H2O adsorbed on a full inhibitor layer of butylphosphonic acid (bound by BuPO3H2 + OH* → PC4H10O3* + H2O; 0.7 per nm²) on methylated amorphous SiO2 as a model for SiOCH, with 2.8 Si–CH3 nm⁻² and 1.4 OH nm⁻² (surface cell area 1.45 nm²) was studied in transition-state theory on ωB97M-V//r2SCAN+rVV10 (remark: r2SCAN+rVV10 missed its lab check on layers' densities and losses; one patch of a glass that a learned potential made; the slab may have a lower form), where its Arrhenius activation energy Ea,des for desorption of the intact molecule, T = 250 °C equals 0.35 eV, its base-10 logarithm of the rate constant for desorption of the intact molecule in s⁻¹ at 150 °C equals 11.7, its base-10 logarithm of the rate constant for desorption of the intact molecule in s⁻¹ at 250 °C equals 12.5 and its base-10 logarithm of the rate constant for desorption of the intact molecule in s⁻¹ at 350 °C equals 13.0.